{"formula": "a single Pt adatom on Cu(110) under 3% of biaxial tension", "xc": "PBEsol", "remark": "not checked against measurements; the adatom is metastable, as it's lower once it enters or rearranges the surface", "Ed (hopping, easiest direction) [eV]": 0.490, "hopping diffusion barrier along the second easiest direction [eV]": 1.889, "activation energy for adatom exchange with a surface atom [eV]": 0.388}
{"formula": "single Hf adatom on clean tetragonal W2N(001) (β-Mo2N structure)", "xc": "r²SCAN+rVV10", "remark": "this method missed its lab check on barriers; the adatom is metastable, as it's lower once it enters or rearranges the surface; it may sink or react before it hops; the slab's magnetism may be an artefact; the surface is metastable, as it has a lower form", "Ed (hopping, easiest direction) [eV]": 1.197}
{"formula": "V monomer on Ti(0001)", "xc": "r²SCAN+rVV10", "remark": "this method missed its lab check on barriers", "Ed (hopping, easiest direction) [eV]": 0.031}
{"formula": "isolated W adatom on Ag(111) under 3% biaxial compressive strain", "xc": "r²SCAN+rVV10", "remark": "not checked against measurements", "Ed (hopping, easiest direction) [eV]": 0.024}
{"formula": "isolated Ru adatom on Au(111) under 1.5% biaxial compressive strain", "xc": "PBEsol", "remark": "not checked against measurements", "Ed (hopping, easiest direction) [eV]": 0.085}
{"formula": "Bi_1 on Mo(211)", "xc": "r²SCAN+rVV10", "remark": "this method missed its lab check on barriers; the slab's magnetism may be an artefact", "Ed (hopping, easiest direction) [eV]": 0.440, "hopping diffusion barrier along the second easiest direction [eV]": 1.453, "activation energy for adatom exchange with a surface atom [eV]": 1.749}
{"formula": "isolated Co adatom on Ta(110) under 3% biaxial compressive strain", "xc": "RPBE", "remark": "not checked against measurements; functionals disagree on its spin", "Ed (hopping, easiest direction) [eV]": 0.489}
{"formula": "a single Na adatom on bare TiN(111), ending in Ti", "xc": "RPBE", "remark": "the same calculation in r2SCAN+rVV10 missed its lab check on barriers; a barrier under about 0.01 eV isn't resolved; the search for paths was incomplete; a saddle lies slightly off the traced path; the program warned about an electronic state; the slab's magnetism may be an artefact", "Ed (hopping, easiest direction) [eV]": 0.008}